Computed values

When an O atom (bonded to 2 In and 2 Zn; 3.72 Å from the defect) at interstitial H (charge -1; as a hydroxyl; nearest metals Ga at 2.5 Å, Zn at 2.6 Å, Zn at 2.6 Å, In at 2.6 Å and Zn at 2.7 Å) in non-crystalline In–Ga–Zn oxide with [In]:[Ga]:[Zn] = 1:1:4 is calculated with LAK on r2SCAN geometries (remark: such values missed their lab check; a learned potential made the glass; it may ionize in a larger cell; metals trap two of the electrons, and in HSE06 such forms are almost never as stable as charge +1), the quadrupole coupling C_Q of ¹⁷O is -3.03 MHz.

We ran LAK on r2SCAN geometries on an O atom (bonded to 3 Ga; 2.62 Å from the defect) at interstitial H (charge -1; as H on metal; nearest metals Zn at 1.6 Å, Ga at 1.8 Å, Ga at 2.7 Å, In at 3.1 Å and Ga at 3.3 Å) in amorphous InGaZnO4 (remark: such values missed their lab check; a learned potential made the glass; usually not the lowest form at this charge) and found that its quadrupole coupling C_Q of ¹⁷O is 5.36 MHz.

When tricarbonyl(trimethylenemethane)ruthenium adsorbed on a full inhibitor layer of 1-hexyne (bound by BuCCH → C6H9* + ½ H2; 6.3 per nm²) on bare ruthenium(0001) (1.57 nm² cell) is calculated with r2SCAN+rVV10, the shortest distance from the molecule's O to an inhibitor's H is 2.69 Å, the height of the precursor's Ru above the undisturbed layer's top heavy atom is 3.8 Å and the net Bader charge of the adsorbed molecule is -0.01 e.

We ran HSE06 on r2SCAN+rVV10 geometries on rutile-phase TiO2 with 1 substitutional Ge on the Ti sublattice per 8-formula-unit supercell ((110) film clamped to the lattice of MoO2, space group Cm) (remark: not checked against measurements; for one orientation of the dopants) and found that its calculated band gap is 3.71 eV.